{"formula": "lithium niobium osmium germanide LiNbOsGe", "sg": "F-43m, cubic", "xc": "N12", "elastic constant C44 [GPa]": 134.2, "Poisson's ratio ν_H in the Hill approximation": 0.293, "speed of sound (longitudinal, polycrystalline) [km/s]": 5.535, "polycrystalline transverse sound velocity [km/s]": 2.994, "Debye temperature from elastic constants [K]": 413.6}
{"formula": "LaHBr2", "sg": "R3m", "xc": "optB88-vdW", "elastic constant C44 [GPa]": 7.99, "Poisson's ratio ν_H in the Hill approximation": 0.247}
{"formula": "CuIn3N2S2", "sg": "P-4m2", "xc": "HSE06 hybrid DFT", "elastic constant C44 [GPa]": 48.93, "Poisson's ratio ν_H in the Hill approximation": 0.330, "speed of sound (longitudinal, polycrystalline) [km/s]": 5.139, "polycrystalline transverse sound velocity [km/s]": 2.591, "Debye temperature from elastic constants [K]": 328.7}
{"formula": "MgSc2CSb", "sg": "P4/mmm, tetragonal", "xc": "SevenNet-0 (machine-learned potential)", "elastic constant C44 [GPa]": 34.53, "Poisson's ratio ν_H in the Hill approximation": 0.325, "speed of sound (longitudinal, polycrystalline) [km/s]": 5.581, "polycrystalline transverse sound velocity [km/s]": 2.840, "Debye temperature from elastic constants [K]": 360.1}
{"formula": "Hf-Cu-Zn compound Hf3CuZn2", "sg": "P4/mmm, tetragonal", "xc": "MACE-MPA-0 (machine-learned potential)", "elastic constant C44 [GPa]": 79.28, "Poisson's ratio ν_H in the Hill approximation": 0.315, "speed of sound (longitudinal, polycrystalline) [km/s]": 3.892, "polycrystalline transverse sound velocity [km/s]": 2.025, "Debye temperature from elastic constants [K]": 259.6}
{"formula": "wurtzite aluminium arsenide", "measured": "AlAs (F-43m): Poisson's ratio 0.27, longitudinal speed of sound 5.7 km/s (approximate, derived from GaAs/AlAs superlattice line frequencies with elastic model, along growth axis, Raman folded acoustic phonons), Debye temperature 416 K (single crystal)", "xc": "PET-OMAD-S (machine-learned potential)", "elastic constant C44 [GPa]": 29.52, "Γ-point frequency of the computational cell's topmost phonon branch [1/cm]": 355.1, "Poisson's ratio ν_H in the Hill approximation": 0.285, "speed of sound (longitudinal, polycrystalline) [km/s]": 5.636, "polycrystalline transverse sound velocity [km/s]": 3.091, "Debye temperature from elastic constants [K]": 361.3}
{"formula": "ZnYScAl", "sg": "F-43m", "xc": "DFT-LDA", "elastic constant C44 [GPa]": 74.24, "Poisson's ratio ν_H in the Hill approximation": 0.263, "speed of sound (longitudinal, polycrystalline) [km/s]": 5.404, "polycrystalline transverse sound velocity [km/s]": 3.063, "Debye temperature from elastic constants [K]": 375.0}
{"formula": "MgTa3B8", "sg": "P6/mmm", "xc": "SevenNet-0 (machine-learned potential)", "elastic constant C44 [GPa]": 47.71, "Poisson's ratio ν_H in the Hill approximation": 0.373, "speed of sound (longitudinal, polycrystalline) [km/s]": 6.276, "polycrystalline transverse sound velocity [km/s]": 2.825, "Debye temperature from elastic constants [K]": 450.5}
{"formula": "Ba-Ca compound BaCa", "sg": "Pm-3m, cubic", "xc": "DFT (PBEsol)", "elastic constant C44 [GPa]": 12.56, "Poisson's ratio ν_H in the Hill approximation": 0.296}
{"formula": "rhodium silicide Rh3Si", "sg": "P4/mmm, tetragonal", "xc": "HSE06 hybrid DFT", "remark": "doubtful", "elastic constant C44 [GPa]": 119.5, "Poisson's ratio ν_H in the Hill approximation": 0.296, "speed of sound (longitudinal, polycrystalline) [km/s]": 6.049, "polycrystalline transverse sound velocity [km/s]": 3.255, "Debye temperature from elastic constants [K]": 456.4}
{"formula": "Hg4SSe2Te", "sg": "R3m, rhombohedral", "xc": "PET-OMat-S (machine-learned potential)", "elastic constant C44 [GPa]": 12.35, "Poisson's ratio ν_H in the Hill approximation": 0.344, "speed of sound (longitudinal, polycrystalline) [km/s]": 2.787, "polycrystalline transverse sound velocity [km/s]": 1.361, "Debye temperature from elastic constants [K]": 144.4}
{"formula": "Ge7S2Se2Te3", "sg": "R-3m, rhombohedral", "xc": "DFT (PBEsol)", "elastic constant C44 [GPa]": 69.06, "Poisson's ratio ν_H in the Hill approximation": 0.201, "speed of sound (longitudinal, polycrystalline) [km/s]": 4.618, "polycrystalline transverse sound velocity [km/s]": 2.825, "Debye temperature from elastic constants [K]": 329.0}
{"formula": "lithium barium phosphide Li2BaP2", "sg": "I4/mmm, tetragonal", "xc": "PET-OMAD-S (machine-learned potential)", "elastic constant C44 [GPa]": 45.97, "Poisson's ratio ν_H in the Hill approximation": 0.103, "speed of sound (longitudinal, polycrystalline) [km/s]": 5.340, "polycrystalline transverse sound velocity [km/s]": 3.551, "Debye temperature from elastic constants [K]": 431.1}
{"formula": "Li-Rh-In compound LiRhIn2", "sg": "Fm-3m, cubic", "xc": "DFT (PBEsol)", "elastic constant C44 [GPa]": 72.36, "Poisson's ratio ν_H in the Hill approximation": 0.322, "speed of sound (longitudinal, polycrystalline) [km/s]": 4.355, "polycrystalline transverse sound velocity [km/s]": 2.232, "Debye temperature from elastic constants [K]": 291.8}
{"formula": "HgZn3Se3Te", "sg": "R3m", "xc": "DFT (PBEsol)", "elastic constant C44 [GPa]": 19.91, "Poisson's ratio ν_H in the Hill approximation": 0.324, "speed of sound (longitudinal, polycrystalline) [km/s]": 3.711, "polycrystalline transverse sound velocity [km/s]": 1.894, "Debye temperature from elastic constants [K]": 215.4}
{"formula": "Rh-Pt compound RhPt3", "sg": "P4/mmm, tetragonal", "xc": "PET-OMAD-S (machine-learned potential)", "elastic constant C44 [GPa]": 97.16, "Poisson's ratio ν_H in the Hill approximation": 0.360, "speed of sound (longitudinal, polycrystalline) [km/s]": 4.423, "polycrystalline transverse sound velocity [km/s]": 2.070, "Debye temperature from elastic constants [K]": 283.8}
{"formula": "Ni-Pd-Al compound NiPd4Al5", "sg": "P4/mmm, tetragonal", "xc": "PET-OMat-S (machine-learned potential)", "elastic constant C44 [GPa]": 84.00, "Poisson's ratio ν_H in the Hill approximation": 0.342, "speed of sound (longitudinal, polycrystalline) [km/s]": 5.504, "polycrystalline transverse sound velocity [km/s]": 2.700, "Debye temperature from elastic constants [K]": 374.0}
{"formula": "Ti-Pt-Pd compound TiPtPd2", "sg": "P4/mmm, tetragonal", "xc": "PET-OMAD-S (machine-learned potential)", "elastic constant C44 [GPa]": 123.2, "Poisson's ratio ν_H in the Hill approximation": 0.283, "speed of sound (longitudinal, polycrystalline) [km/s]": 5.107, "polycrystalline transverse sound velocity [km/s]": 2.810, "Debye temperature from elastic constants [K]": 381.9}
{"formula": "Sr2AuO2Br", "sg": "R-3m", "xc": "PET-OMAD-S (machine-learned potential)", "elastic constant C44 [GPa]": 12.65, "Poisson's ratio ν_H in the Hill approximation": 0.349, "speed of sound (longitudinal, polycrystalline) [km/s]": 3.509, "polycrystalline transverse sound velocity [km/s]": 1.691, "Debye temperature from elastic constants [K]": 200.2}
{"formula": "Ag-Cu-Al compound Ag2CuAl9", "sg": "P-3m1, trigonal", "xc": "PET-OMat-S (machine-learned potential)", "elastic constant C44 [GPa]": 14.73, "Poisson's ratio ν_H in the Hill approximation": 0.455, "speed of sound (longitudinal, polycrystalline) [km/s]": 4.397, "polycrystalline transverse sound velocity [km/s]": 1.267, "Debye temperature from elastic constants [K]": 169.7}
{"formula": "BaCaOS", "sg": "P63mc", "xc": "SevenNet-l3i5 (machine-learned potential)", "elastic constant C44 [GPa]": 18.32, "Poisson's ratio ν_H in the Hill approximation": 0.340, "speed of sound (longitudinal, polycrystalline) [km/s]": 4.398, "polycrystalline transverse sound velocity [km/s]": 2.166, "Debye temperature from elastic constants [K]": 242.8}
{"formula": "cesium potassium magnesium antimonide CsKMg2Sb2", "sg": "P4mm, tetragonal", "xc": "PET-OMat-S+D3(BJ) (machine-learned potential)", "elastic constant C44 [GPa]": 7.51, "Poisson's ratio ν_H in the Hill approximation": 0.264, "speed of sound (longitudinal, polycrystalline) [km/s]": 3.122, "polycrystalline transverse sound velocity [km/s]": 1.769, "Debye temperature from elastic constants [K]": 181.7}
{"formula": "Sc3As2S", "sg": "P-3m1, trigonal", "xc": "PET-OMAD-S (machine-learned potential)", "elastic constant C44 [GPa]": 75.11, "Poisson's ratio ν_H in the Hill approximation": 0.242, "speed of sound (longitudinal, polycrystalline) [km/s]": 5.918, "polycrystalline transverse sound velocity [km/s]": 3.453, "Debye temperature from elastic constants [K]": 427.8}
{"formula": "zirconium titanium palladium silicide ZrTiPd2Si4", "sg": "P4mm, tetragonal", "xc": "PET-OMAD-S (machine-learned potential)", "elastic constant C44 [GPa]": 90.49, "Poisson's ratio ν_H in the Hill approximation": 0.256, "speed of sound (longitudinal, polycrystalline) [km/s]": 6.115, "polycrystalline transverse sound velocity [km/s]": 3.500, "Debye temperature from elastic constants [K]": 467.9}